{"formula": "polar Pca2_1 Hf0.5Zr0.5O2(001) slab between the (110) faces of two tungsten electrodes shorted together", "case": "bcc W strained to fit an ordered-alloy film of 8 cation layers, sharp interfaces, single domain, P defined relative to cubic fluorite, top-electrode interface with 100% Y substitution in the outermost cation layer and 1/2 O removed per substituent, poled away from the top electrode", "xc": "r2SCAN+rVV10", "remark": "not checked against measurements", "change in conduction band offset at the top electrode relative to the stoichiometric interface [eV]": 0.98}
{"formula": "polar Pca2_1 Hf0.5Zr0.5O2(111) slab between the (0001) faces of two ruthenium electrodes shorted together", "case": "6 cation planes thick, ordered alloy, hcp Ru strained to fit the film, abrupt single-domain model, polarization counted from cubic fluorite, with 1/2 O removed and 1/2 F added for each outermost cation at its top interface, polarized toward the top interface", "xc": "LDA on r2SCAN+rVV10 geometries", "remark": "not checked against measurements", "change in conduction band offset at the top electrode relative to the stoichiometric interface [eV]": -0.13}